{"compound": "Li2PtSb", "space_group": "F-43m", "method": "r²SCAN", "plasma frequency ωp [eV]": 6.23, "root-mean-square Fermi velocity [×10⁵ m/s]": 8.88, "product of resistivity and mean free path [×10⁻¹⁶ Ω m²]": 11.6}
{"compound": "Cr2P", "space_group": "P-62m", "method": "r²SCAN", "plasma frequency ωp [eV]": 3.01, "root-mean-square Fermi velocity [×10⁵ m/s]": 2.83, "product of resistivity and mean free path [×10⁻¹⁶ Ω m²]": 18.2, "lowest plasma frequency ωp [eV]": 1.73, "maximum plasma energy ħω_p [eV]": 4.61, "ρλ along the most favorable axis [×10⁻¹⁶ Ω m²]": 8.97}